Simulation summary

1. TiSiSb, (100)-cut slab, about 9 Å thick (on the ordered crystal's own axes), with V for the outermost Ti: DFT-PBEsol density of states within about 0.2 eV of the Fermi level 0.744 states/eV per atom, spin polarisation near the Fermi level 5.05 %, largest spin moment on one atom 0.968 μB
2. Cu8Ge in I4/mmm, (100) surface, 7.6 Å film: r2SCAN+SOC density of states within about 0.2 eV of the Fermi level 0.346 states/eV per atom
3. (10-10) ScS surface in No. 194, 12.3 Å film: DFT-r2SCAN density of states within about 0.2 eV of the Fermi level 0.597 states/eV per atom
4. (001) In6Ti5Hf surface in No. 71, 12.6 Å film: optB88-vdW density of states within about 0.2 eV of the Fermi level 1.014 states/eV per atom
5. Mg2Si in No. 129: sX-LDA density of states within about 0.2 eV of the Fermi level 0.253 states/eV per atom
6. Fe2Pt3 in Fdd2, (100) surface, 9.2 Å film: DFT (LDA) density of states within about 0.2 eV of the Fermi level 0.961 states/eV per atom, spin polarisation near the Fermi level -55.21 %, largest spin moment on one atom 3.068 μB
7. (010) V3C2 surface in No. 63, 18.6 Å film: r2SCAN+rVV10 density of states within about 0.2 eV of the Fermi level 0.527 states/eV per atom
8. (110) GaLa3O surface in No. 123, 5.3 Å film: DFT-r2SCAN density of states within about 0.2 eV of the Fermi level 0.816 states/eV per atom
9. InSb2Se in R3m, sheet, 3 layers: rVV10 density of states within about 0.2 eV of the Fermi level 0.433 states/eV per atom
10. Sn3Ni2, (0001)-cut slab, about 12 Å thick: DFT-r2SCAN (remark: doubtful) density of states within about 0.2 eV of the Fermi level 0.464 states/eV per atom
11. Hf2GeN in P63/mmc: BEEF-vdW density of states within about 0.2 eV of the Fermi level 0.354 states/eV per atom
12. (111) Ni3Rh surface in No. 221, 8.2 Å film: DFT-HSE06 (remark: doubtful) density of states within about 0.2 eV of the Fermi level 0.272 states/eV per atom
13. Nb6CN2, (10-10)-cut slab, about 9 Å thick (on the ordered crystal's own axes), with W for the outermost Nb: DFT (LDA) density of states within about 0.2 eV of the Fermi level 0.666 states/eV per atom
14. CuIrTi4, (110)-cut slab, about 8 Å thick, with Li for the outermost Cu: HISS density of states within about 0.2 eV of the Fermi level 0.473 states/eV per atom, spin polarisation near the Fermi level -3.01 %, largest spin moment on one atom 1.362 μB
15. (100) In2Ag2Ba surface in No. 129, 9.5 Å film: vdW-DF3-opt1 density of states within about 0.2 eV of the Fermi level 0.780 states/eV per atom
16. (100) FeYSi surface in No. 129, 8.0 Å film: AM05 density of states within about 0.2 eV of the Fermi level 1.103 states/eV per atom, spin polarisation near the Fermi level -32.10 %, largest spin moment on one atom 1.065 μB